Simulation summary

| compound | space group | system | theory | remark | result |
|---|---|---|---|---|---|
| triclinic Al15 Ga1 Hf4 Ti4 | P1 | intermediate pair | DFT-PBEsol | - | electronic DOS in a window of about ±0.4 eV centered on the Fermi energy 0.430 states/eV per atom; pair association energy (negative favors association) 0.003 eV |
| hexagonal Cu1 Lu1 Si1 | P6_3/mmc | Ca_Lu, substitution level 1/8 | r2SCAN+SOC | doubtful: it includes the strain energy of another functional's geometry | ΔE_sub 0.70 eV |
| tetragonal Co8 Ta3 Ti1 | P-4m2 | - | PBEsol+DMFT | - | largest long-lived d-shell local moment in the paramagnetic state 0.289 μB; largest equal-time local magnetic moment of any d shell 1.621 μB |
| monoclinic As1 Sc4 Se2 Te2 | C2/m | - | DFT-r2SCAN | - | bulk modulus B0 58 GPa |
| cubic Cu1 Hf1 Ir1 Sc1(110) surface | F-43m | d_slab = 4.5 Å | DFT-r2SCAN | - | electronic DOS in a window of about ±0.2 eV centered on the Fermi energy 0.904 states/eV per atom |
| hexagonal Nb3 Se4(0001) surface | P6_3/m | d_slab = 3.4 Å | vdW-DF-C09 | - | electronic DOS in a window of about ±0.2 eV centered on the Fermi energy 0.871 states/eV per atom |
| FeB-type TiB(110) surface | - | d_slab = 8.1 Å | DFT-r2SCAN | - | nearest-neighbor distance averaged over all atoms 2.019 Å; film thickness measured between the outermost atomic centers 7.554 Å; minimum atomic pair distance r_min 1.724 Å |
| cubic Ga1 Mn4 Ta1 | F-43m | neutral Ga_Mn, 24 atoms per supercell, pure elements as reference | DFT-r2SCAN | doubtful | formation energy -0.63 eV |
| H2CoO2 | P-3m1 | sheet, 2 layers | DFT-HSE06 | - | total magnetic moment per atom 0.60 Bohr magnetons per atom |
| rhombohedral As1 In5 P4(11-20) surface | R-3m | d_slab = 7.7 Å | HISS | doubtful | electron work function 5.03 eV |
| orthorhombic Co4 Mo1 Rh2 W1 | Amm2 | Fe_Mo, substitution level 1/4 | optPBE-vdW | - | electronic DOS in a window of about ±0.4 eV centered on the Fermi energy 0.896 states/eV per atom; degree of spin polarisation around EF 1.11 %; net μ_spin per cell 11.93 μB; largest atomic spin magnetic moment 2.776 μB |
| Zr3AlN | - | (110) film, about 10 Å thick, with In for the outermost Al | DFT-PBEsol | - | electron work function 3.45 eV |